DFT results

compound, space group, method, remark, highest-frequency Γ mode without LO–TO splitting [cm^-1]
monoclinic Ag3Cu2Cl5, "C2/m, No. 12", SevenNet-l3i5 (machine-learned potential), without LO-TO splitting, 259